Simulation summary

compound  case  method  remark  result
N-doped CdTe (F-43m, 4.5×10²⁰ cm⁻³, 3.12% of Te sites substituted)  periodic dopant array, charge state q = 0, cell fixed to the undoped r2SCAN+rVV10 lattice, no SOC  r2SCAN  not checked against measurements  valence band maximum relative to the Fermi level in the undoped crystal with the same hole density and a uniform neutralising background 0.126 eV
Be-doped BAs (F-43m, 5.7×10²⁰ cm⁻³, 1.56% of B sites substituted)  periodically doped with neutral impurities, r2SCAN cell parameters from before doping, excluding SOC  r2SCAN  not checked against measurements  depth of the Fermi level below the VBM 0.246 eV; Fermi level position below the conduction band minimum 1.567 eV
C-doped AlSb (F-43m, 5.4×10²⁰ cm⁻³, 3.12% of Sb sites substituted)  periodic dopant array, charge state q = 0, cell fixed to the undoped r2SCAN+rVV10 lattice, no SOC  HSE06 on r2SCAN geometries  not checked against measurements  valence band maximum relative to the Fermi level in the undoped crystal with the same hole density and a uniform neutralising background 0.180 eV
AlAs (F-43m) with Zn on 3.12% of the Al sites (6.8×10²⁰ cm⁻³)  periodic array of neutral dopants, at the undoped r2SCAN lattice, no spin-orbit coupling  HSE06 on r2SCAN geometries  not checked against measurements  E$_{VBM}$ − E$_F$ (pristine host, rigid bands, equal hole concentration) 0.150 eV; Fermi-level density of states N(E$_F$) for the same number of holes in rigid host bands 6.7e+21 per eV per cm³
AlP (F-43m) with Be on 1.56% of the Al sites (3.8×10²⁰ cm⁻³)  periodic array of neutral dopants, at the undoped r2SCAN lattice, no spin-orbit coupling  HSE06 on r2SCAN geometries  not checked against measurements  depth of the Fermi level below the VBM 0.086 eV; Fermi level position below the conduction band minimum 2.335 eV
BP (space group F-43m) doped with Be to 1.3×10²¹ cm⁻³ (3.12% substitution of B)  periodically doped with neutral impurities, r2SCAN cell parameters from before doping, excluding SOC  LAK on r2SCAN geometries  not checked against measurements  depth of the Fermi level below the VBM 0.341 eV; Fermi level position below the conduction band minimum 2.030 eV
SiGe (F-43m) with Zn on 6.25% of the Si sites (1.5×10²¹ cm⁻³)  ordered alloy, periodic array of neutral dopants, at the undoped r2SCAN lattice, no spin-orbit coupling  TASK on r2SCAN geometries  not checked against measurements  valence band maximum relative to the Fermi level in the undoped crystal with the same hole density and a uniform neutralising background 0.739 eV
Mg-doped Ge (Fd-3m, 6.8×10²⁰ cm⁻³, 1.56 at.% substitutional Mg)  neutral dopants arranged periodically, fixed undoped r2SCAN cell, without spin-orbit interaction, E$_c$ evaluated at L  LAK on r2SCAN geometries  not checked against measurements; the band is ill-defined at some k-points; the Fermi level is uncertain  depth of the Fermi level below the VBM 0.388 eV; Fermi level position below the conduction band minimum 0.992 eV